{"compound": "orthorhombic Si2Ge3C", "space_group": "Imm2, no. 44", "system": "at 10 GPa", "method": "r2SCAN", "remark": "without LO-TO splitting", "top optical phonon [cm-1]": 711}
{"compound": "tetragonal TiTa3", "space_group": "P4/mmm, no. 123", "method": "PBEsol", "remark": "without LO-TO splitting", "top optical phonon [cm-1]": 220}